* Ti₃Mo₃PtAl (R3): r2SCAN+D3(BJ) calculated band gap 0.0 eV